Simulation summary

Q: What does RPBE give for Cl at the Σ11 (332) symmetric tilt grain boundary about [1-10] in bcc Mo (one solute atom per 0.93 nm²) (remark: the same calculation in r2SCAN missed its lab check)?
A: The impurity segregation energy from substitutional solution in bulk molybdenum, energetically most favourable site (negative if bound) is -1.46 eV.

Q: What does GGA-PBEsol give for Ru segregated to the coincidence interface between Mo(001) and TiN(001) (one solute atom per 0.79 nm², matched at 8:9 surface cells, rotated by 45°, TiN strained by -0.7% and -0.7%) (remark: not checked against measurements; an idealized interface, with no sites tried inside the TiN)?
A: The impurity segregation energy from substitutional solution in bulk molybdenum, energetically most favourable site (negative if bound) is -1.84 eV.